Simulation summary

1. amorphous SiO2 bearing 4.1 OH groups per square nanometer, Al atom (in C2H5Al; bonded to C, and to 2 O of the surface) of the adsorbed product of the step O-H* + O-AlEt2* → (O)2AlEt* + C2H6 (earlier: AlEt3 monomer binds at O-H and loses Et as C2H6), surface concentration Γ = 0.69 nm⁻²: r²SCAN+rVV10 (remark: one small patch, and a learned potential made the glass; the surface is metastable, as it has a lower form; the product may have lower forms) bond length d(Al-C) 1.93 Å, shortest Al–O_surf bond distance 1.69 Å, largest Al(adsorbate)–O(surface) bond distance 1.70 Å, height relative to the topmost heavy atom of the surface before adsorption 0.5 Å
2. bare NiAl(110), Al atom (bonded to C and 2 Cl, and to Ni of the surface) of intact adsorbed AlMeCl2, coverage 1.08 per nm²: r²SCAN+rVV10 bond length d(Al-C) 1.94 Å, bond length d(Al-Cl) 2.29 Å, Al(adsorbate)-Ni(surface) bond distance 2.36 Å, height relative to the topmost heavy atom of the surface before adsorption 2.2 Å